The Zn_{Si}–Ni_{i} pair in diamond cubic Si (charge 0, spin 1, about C3v symmetry, nucleus: Si with 4 Si at 2.35 to 2.37 Å, 4.3 Å from the atom with the most spin, mean of 6 alike) was studied in DD-PBE0 on HSE06 geometries (remark: the ground state is unsure; the isotropic part lacks core polarization), where its isotropic part of the ²⁹Si hyperfine tensor equals -3.96 MHz and its ²⁹Si anisotropic hyperfine parameter b (with A∥ = a + 2b) equals -1.37 MHz.
A defect pair of S replacing C and vanadium replacing Si in 4H-SiC (4H polytype, charge +2, spin 1/2, on the quasi-cubic site of C and the quasi-cubic site of Si, about Cs symmetry, nucleus: Si with 4 C at 1.86 to 1.90 Å, 3.23 Å from the atom with the most spin, mean of 2 alike) was studied in DD-PBE0 on HSE06 geometries (remark: the isotropic part lacks core polarization), where its isotropic part of the ²⁹Si hyperfine tensor equals -6.32 MHz and its ²⁹Si anisotropic hyperfine parameter b (with A∥ = a + 2b) equals -0.72 MHz.